Simulation summary

formula, system, functional, remark, shortest bond length N-Si [Å], longest bond length N-Si [Å], bond length N-Zr (to the adsorbate) [Å]
clean β-Si₃N₄(0001) surface, "surface N atom (bonded to 2 Si, and to Zr of the adsorbate; 0.3 Å below the adsorbate-free surface's top heavy atom; one of 3 alike) beside intact adsorbed ZrCl4, surface concentration Γ = 0.67 nm⁻²", r2SCAN+rVV10, "the surface is metastable, as it has a lower form", 1.69, 1.75, 2.25